[AM05] Mg2CuGe (space group F-43m): density of states within about 0.2 eV of the Fermi level = 0.431 states/eV per atom, mean Fermi velocity = 9.102 10⁵ m/s